Simulation summary

| Compound | Case | Theory | Integrated spin magnetization in the atom's Voronoi volume [electrons] |
|---|---|---|---|
| c-Si | boron-vacancy complex, charge 0, spin 1/2, about Cs symmetry, nucleus: Si with 4 Si at 2.35 to 2.36 Å, 3.81 Å from the atom with the most spin, mean of 2 alike | DD-PBE0 on HSE06 geometries | 0.035 |